First-principles data

KYMn2Te4 (Cm) by r2SCAN meta-GGA -> total magnetic moment per atom 0.00 μ_B/atom
Mg2Ni3Ge (R-3m) by r2SCAN meta-GGA -> total magnetic moment per atom 0.00 μ_B/atom
KCuO2 (Cmcm) by DFT (PBE) -> total magnetic moment per atom 0.00 μ_B/atom
HF (Cmcm) by r²SCAN+rVV10 -> total magnetic moment per atom 0.00 μ_B/atom
Rb5Pd2Cl9 (I4/mmm) by r²SCAN+rVV10 -> total magnetic moment per atom 0.00 μ_B/atom
KCo2(PO4)2 (R-3) by r2SCAN meta-GGA -> total magnetic moment per atom 0.00 μ_B/atom
KNaZn2P2 (P-3m1) by r2SCAN meta-GGA -> total magnetic moment per atom 0.00 μ_B/atom
Mg5Ti3Ni2 (P4/mmm) by DFT (PBE) -> total magnetic moment per atom 0.00 μ_B/atom
LuCuS2 (Pnma) by HSE06 hybrid DFT -> total magnetic moment per atom 0.00 μ_B/atom
Ba3NiO5 (I4/mcm) by r²SCAN+rVV10 (remark: the magnetic order is undecided) -> total magnetic moment per atom 0.44 μ_B/atom
Ge3As2Te2 (R-3m) by r²SCAN+rVV10 -> total magnetic moment per atom 0.00 μ_B/atom
Fe2NiIrPt (Cm) by r2SCAN meta-GGA -> total magnetic moment per atom 1.69 μ_B/atom
W2ReTe3 (Pm) by r²SCAN+rVV10 -> total magnetic moment per atom 0.00 μ_B/atom
Na2MgSe2 (Pbcn) by r2SCAN meta-GGA -> total magnetic moment per atom 0.00 μ_B/atom
K2Ni2F9 (P3m1) by r²SCAN+U -> total magnetic moment per atom 0.23 μ_B/atom
SbAs7 (Pm) by r²SCAN+rVV10 -> total magnetic moment per atom 0.00 μ_B/atom